Calculated properties

r2SCAN+rVV10 gives trigonal Sc$_2$TeS$_2$(01$\bar{1}$1) [P$\bar{3}$m1] a surface energy γ of 0.57 J/m^2.

r²SCAN predicts that tetragonal SrBi$_2$Ta$_2$O$_9$(105) [I4/mmm] (remark: perhaps lowered by a distortion) has a surface energy γ of 1.23 J/m^2.

r2SCAN+rVV10 gives cubic V$_3$Mn$_4$Al(310) [Im$\bar{3}$m] a surface energy γ of 2.53 J/m^2.

r²SCAN gives orthorhombic Sc$_3$AuO(031) [Imma] a surface energy γ of 1.61 J/m^2.

r²SCAN gives tetragonal ZrMn$_4$Ga$_4$Al$_4$(110) [I4/mmm] a surface energy γ of 1.60 J/m^2.

r²SCAN predicts that monoclinic K$_2$PaF$_7$(001) [C2/c] has a surface energy γ of 0.26 J/m^2.

r2SCAN+rVV10 gives the (01-12) surface of Sr5ZrTi4O15 [R-3m] a surface energy γ of 1.38 J/m^2.

r²SCAN gives orthorhombic HoNiCu$_4$(221) [Cmmm] (treated as non-magnetic) a surface energy γ of 1.68 J/m^2.